Crystal	Symmetry	Theory	Remark	Computed energy band gap [eV]
AgAu14Sn	No. 123	r²SCAN	-	0.00
C10H11NO4	No. 2	HSE	-	3.78
SrPb2UO8	No. 65	HSE	-	2.19
Ba12Pd6Bi	No. 204	r²SCAN	-	0.00
LiTlTmCl5	C2/c	HSE	4f levels left out	5.29
Li2Tl2NpSe4	No. 12	HSE	-	1.58
Ta2VSe2S4	No. 160	r²SCAN+rVV10	-	0.00
Li2CdSiO4	No. 62	HSE	-	4.61